DFT results

Calculations on monoclinic Ge2 Si1 [C2/m] with DFT-PBEsol yield a unit-cell parameter a of 17.24 angstrom, a lattice parameter b of 3.961 angstrom and a unit cell dimension c of 7.921 angstrom.